Simulation summary

When a neutral Ta vacancy (site 1 of 2) in LaAlTa2O8 (space group Cm) (24-atom cell) is calculated with EV93 (remark: doubtful: the moment doesn't fit the electron count, so bands are partly filled on this k-mesh), the net μ_spin per cell is 1.92 μ_B and the maximum local spin moment is 0.788 μ_B.